Calculated properties

MoWS2Se2, sheet
functional: GFN1-xTB (tight binding)
remark: doubtful: the cell and its end members may not have kept one structure
alloy formation energy referenced to the corresponding WSSe and MoSSe sheets: -2.293 meV per atom

Mo3WS4Se4, two-dimensional structure
functional: GFN1-xTB (tight binding)
remark: doubtful: the cell and its end members may not have kept one structure
alloy formation energy referenced to the corresponding WSSe and MoSSe sheets: -2.337 meV per atom

Mo2WS3Se3, two-dimensional structure
functional: GFN1-xTB (tight binding)
remark: doubtful: the cell and its end members may not have kept one structure
alloy formation energy referenced to the corresponding WSSe and MoSSe sheets: -2.094 meV per atom

MoW3S4Se4, two-dimensional structure
functional: Stillinger-Weber (force field)
remark: doubtful: the cell and its end members may not have kept one structure
alloy formation energy referenced to the corresponding WSSe and MoSSe sheets: 0.050 meV per atom

MoW2S3Se3, two-dimensional structure
functional: HSEsol
remark: doubtful: it includes the strain energy of another functional's geometry
alloy formation energy referenced to the corresponding WSSe and MoSSe sheets: -1.921 meV per atom